{"formula": "CdCaRb₂F₆", "sg": "Fm3̄m, cubic", "case": "neutral vacant cadmium site (VCd), 40-atom cell, chemical potentials of the pure elements", "xc": "SevenNet-0+D3(BJ) (machine-learned potential)", "E_f [eV]": 7.28}